PbBeO2 [C222_1, #20] / r2SCAN / electronic permittivity by r2SCAN 5.04
lead tetraiodide [R-3m, #166] / HSE06 / calculated least direct gap 1.63 eV
YSc2Zr4Ir3 [P4/mbm, #127] / r2SCAN / net magnetic moment 0.0 μB per atom
Na2SnSb2 [I-42d] / r2SCAN / volume 33 Å³ per atom
cesium azide [C2/m, #12] / r2SCAN+rVV10 / volume 20 Å³ per atom
CaSnN2 [R-3m, #166] / r2SCAN / formation energy -0.6 eV per atom
CuTh2Te6 [Pm, #6] / LDA / density 8.08 g/cm³ / states at Fermi level 0.12 per eV per atom
AgMnBr3 [R-3] / r2SCAN+U+rVV10 / calculated band gap 2.7 eV
CuGa [P2_13, #198] / r2SCAN, for the best-conducting or the mean polarisation (remark: above a zero of ε1 at 0.30 eV that is too damped to count) / energy of the lowest plasmon for the best-conducting or the mean polarisation 14.75 eV
YAl3C3 [R3m, #160] / r2SCAN+rVV10 / mean electron effective mass 0.51 electron masses
LiBaIn4 [Pmma, #51] / r2SCAN / net magnetic moment 0.0 μB per atom
Sr4SnS5 [I4, #79] / HSE06 / volume 27 Å³ per atom
CuScTe2 [R3m, #160] / HSE06 / calculated least direct gap 1.55 eV / density 5.67 g/cm³
Li4Si [I4/mmm, #139] / PBE / density 1.23 g/cm³ / energy above competing phases 254 meV/atom / cohesive energy 2.17 eV/atom / states at Fermi level 0.08 per eV per atom
TaNi2TeSe [Pnma] / r2SCAN+rVV10, from the Fermi surface / mean plasma frequency 2.81 eV
calcium diboride [P6/mmm, #191] / isotropic Eliashberg theory in PBEsol / superconducting temperature by isotropic Eliashberg theory 17.0 K